{"compound": "Si0.5Ge0.5(100) passivated with OH on the Si end and H on the Ge end of every dimer, switching sides from one dimer to the next in the row", "system": "surface O atom (bonded to Si, and to Hf of the adsorbate; level with the adsorbate-free surface's top heavy atom) beside the adsorbed product of the step O-H* + HfCl4 → O-HfCl3* + HCl, adsorbed at an areal density of 0.82/nm²", "method": "HSE06 ΔSCF on r2SCAN+rVV10 geometries", "remark": "its lab check passed, but had no case like this; one random arrangement of the alloy; the product may have lower forms", "core-level O 1s binding energy (from the vacuum level of the adsorbate-free surface, calibrated to one measured line) [eV]": 536.12}
{"compound": "α-cristobalite SiO2 (101) with silanol number α_OH = 4.9 nm⁻² (single silanols)", "system": "Al atom (bonded to 3 Cl, and to O of the surface) of intact adsorbed AlCl3, adsorbed at an areal density of 0.61/nm²", "method": "r2SCAN+rVV10", "shortest bond length Al-Cl [Å]": 2.09, "longest bond length Al-Cl [Å]": 2.14, "bond length Al-O (to the surface) [Å]": 1.87, "height above the adsorbate-free surface's top heavy atom [Å]": 1.7}
{"compound": "pristine Ru(0001)", "system": "one impact of a neutral 25 eV H atom, incident perpendicular to a 0 K slab, targeted 0.1 Å from the uppermost Ru atom, undeflected path passing 0.10 Å from a top Ru atom and 1.48 Å from one 2.0 Å below the top, depths positive below and negative above the uppermost host atom", "method": "r2SCAN molecular dynamics", "remark": "the pseudopotentials make the closest collision's repulsion too high; one trajectory, not a mean; leaves out the loss to the electrons, which may be larger", "distance from the projectile to its nearest atom (at 0.1 fs) [Å]": 2.81, "distance from the projectile to its nearest atom (at 1 fs) [Å]": 2.18, "distance from the projectile to its nearest atom (at 1.9 fs) [Å]": 1.55, "distance from the projectile to its nearest atom (at 2.8 fs) [Å]": 0.93, "distance from the projectile to its nearest atom (at 3.3 fs) [Å]": 0.77, "distance from the projectile to its nearest atom (at 4.4 fs) [Å]": 1.29}
{"compound": "TaH(a) → Ta(a) + H(a) dissociation step on the Si-terminated TaSi2(10-12) facet", "method": "harmonic transition-state theory on optB88-vdW//rev-vdW-DF2", "remark": "the same calculation in rev-vdW-DF2 missed its lab check on barriers; the surface itself rearranges", "log10 of the forward rate constant in s⁻¹ (200 °C)": 7.5, "log10 of the forward rate constant in s⁻¹ (300 °C)": 8.5, "log10 of the forward rate constant in s⁻¹ (400 °C)": 9.2}